Simulation summary

| compound | space group | case | functional | mean Si–O distance (defect Si to 3 O neighbours) [Å] | length of the defect's N-Si bond [Å] | total magnetic moment (spin contribution) [Bohr magnetons] |
|---|---|---|---|---|---|---|
| alpha-Al2O3 | R-3c | N on O's site next to Si on Al's site, charge +1, C1 symmetry | r2SCAN meta-GGA | 1.794 | 1.792 | 1 |